Calculated properties

| Formula | Space group | Functional | Mean interband ε2 from 800 to 2500 nm |
|---|---|---|---|
| BaHfZn4 | P6/mmm | r2SCAN | 22 |